Simulation summary

r2SCAN+U run on Ca₂CrO₆W (P1̄) finished: mean spins with what they induce (Cr) = 3 μB, mean spins with what they induce (W) = 1 μB
r2SCAN+rVV10 run on Ca₆LaTe₈ (Fm3̄m) finished: nearest neighbours (Ca–Te) = 3.17 Å, nearest neighbours (La–Te) = 3.21 Å